With LAK on r2SCAN geometries, we obtain for an O atom (bonded to 3 Ga; 2.62 Å from the defect) at an O vacancy holding one H (charge -1; as H on metal; the missing O was bonded to 2 Ga and 1 Zn; nearest metals Ga at 1.3 Å, Ga at 1.7 Å, Zn at 2.1 Å, Ga at 3.0 Å and Ga at 3.5 Å) in amorphous indium gallium zinc oxide with an atomic ratio of In:Ga:Zn = 1:4:1 (remark: such values missed their lab check; a learned potential made the glass; metals trap two of the electrons, and in HSE06 such forms are almost never as stable as charge +1) a ¹⁷O quadrupole coupling constant (C_Q) of 5.04 MHz.